Computed values

crystal & space group & case & theory & remark & result \\
\hline
Sn$_{3}$IrCa & I4mm & - & MVS & - & density of states within about 0.2 eV of the Fermi level 0.345 states/eV per atom \\
Cu$_{5}$Pd$_{4}$ & I4/mmm & (100)-oriented surface, thickness t = 8.0 Å & HSE06 & - & density of states within about 0.2 eV of the Fermi level 0.324 states/eV per atom \\
IrTa & I4$_{1}$/amd & (110)-oriented surface, thickness t = 9.6 Å & r2SCAN+rVV10 & - & density of states within about 0.2 eV of the Fermi level 0.674 states/eV per atom \\
NP-SnPdLa & - & (001)-oriented surface, thickness t = 7.9 Å & HSE06 & - & density of states within about 0.2 eV of the Fermi level 0.516 states/eV per atom \\
TaFeRhZn & F-43m & (110) surface, 8.5 Å film & vdW-DF & - & density of states within about 0.2 eV of the Fermi level 0.702 states/eV per atom; spin polarisation near the Fermi level -45.91 %; largest spin moment on one atom 2.104 μB \\
Bi$_{2}$PdLa & - & (101) film, ~8 Å thick, indexed on the ordered crystal's axes & HSE06 & - & density of states within about 0.2 eV of the Fermi level 0.505 states/eV per atom \\
Au3Ag2Sn3 & P63/mcm & (11-20) surface, 8.2 Å film & PBEsol & doubtful: the cells may differ in a second way, such as a distortion that only some of them made, so their differences needn't come from the stated change & density of states within about 0.2 eV of the Fermi level 0.345 states/eV per atom \\
double perovskite MoYBa$_{2}$O$_{6}$ & - & (110)-oriented surface, thickness t = 8.8 Å & r2SCAN & - & density of states within about 0.2 eV of the Fermi level 0.477 states/eV per atom \\
MoScC$_{2}$ & P6$_{3}$/mmc & (11$\bar{2}$0)-oriented surface, thickness t = 4.7 Å & HSE06 & - & density of states within about 0.2 eV of the Fermi level 0.423 states/eV per atom \\
LaPtGe3 & P2/m & (110) surface, 12.0 Å film & r2SCAN & - & density of states within about 0.2 eV of the Fermi level 0.348 states/eV per atom \\
SnInRh$_{2}$ & - & (100) film, film thickness ~9 Å, {110}-oriented with respect to the parent cubic axes, Ga in place of the outermost In & r2SCAN & - & density of states within about 0.2 eV of the Fermi level 0.563 states/eV per atom \\
PdRuSc$_{2}$ & P4/mmm & (110)-oriented surface, thickness t = 9.1 Å & v2-sregTM & - & density of states within about 0.2 eV of the Fermi level 0.663 states/eV per atom \\